Calculated properties

AlPd2Cu (No. 123) was studied in PBEsol, where its calculated band gap equals 0.00 eV. Within r2SCAN-L, Ti3Te4 (No. 12) is found to have a calculated band gap of 0.00 eV. Within HSE06, CaRhN (No. 131) is found to have a calculated band gap of 0.00 eV. MgBe2Zn2S5 (No. 160) (-3% biaxial strain in the (10-10) plane) was studied in r2SCAN0, where its calculated band gap equals 4.64 eV. Experimentally, unstrained LaPtGe (tI12 (LaPtSi type), I41md) has a band gap of 0 eV (a metal, no gap). Within r²SCAN, LaPtGe (No. 194) (on the lattice of LaCuGe) is found to have a calculated band gap of 0.00 eV. Zr3SiO8 (I-42m) was studied in DD-RSH-CAM, where its calculated band gap equals 6.96 eV. Within HSE06@PBE, Ag2AlGaSe4 (I-4) (+1.6% biaxial strain in the (001) plane, other dimensions held) is found to have a calculated band gap of 1.69 eV. Within HSE06, MgHg2ZnTe4 (No. 160) (R3m order with 10% unlike pairs) is found to have a calculated band gap of 0.63 eV.